DFT results

compound	space group	theory	wavenumber of the lowest-lying optical phonon at the Brillouin zone centre (negative if imaginary) [cm⁻¹]
tetragonal RhSn2	I4/mcm	HSE06	95.86